Computed values

With r2SCAN meta-GGA, we obtain for ThNi2Ge2 (space group I4/mmm) a minimum Ni–Ge interatomic distance of 2.37 Å and a minimum Th–Ni interatomic distance of 3.19 Å.

Calculations on Sc6BiAs2P3 (space group C2/m) with r2SCAN meta-GGA yield a shear elastic modulus of 57.0 GPa, a Young's modulus (Y) of 141 GPa, a Poisson coefficient of 0.24, a ρ of 4.84 g cm⁻³, a bulk modulus B of 90.7 GPa and a universal elastic anisotropy index of 0.46.

With r2SCAN meta-GGA, we obtain for Pt3BBi (space group C2/m) a free-carrier plasma frequency of 4.26 eV, a root-mean-square Fermi velocity of 5.17 ×10⁵ m/s, a ρλ of 14.9 ×10⁻¹⁶ Ω m², a minimum plasma frequency of 3.96 eV, an ωp,max of 4.71 eV and a best-axis ρλ of 12.5 ×10⁻¹⁶ Ω m².

With r²SCAN+rVV10, we obtain for Tl3Bi2SbSe6 (space group C2/m) a 5s-projected electron count per Sb site in the occupied bands of 1.9, an antimony 5s band centre (filled states only, valence band top at zero) of -8.54 eV, a 5p-projected electron count per Sb site in the occupied bands of 2.4, a 4p-projected electron count per Se site in the occupied bands of 4.5 and a selenium 4p band centre (filled states only, valence band top at zero) of -2.84 eV.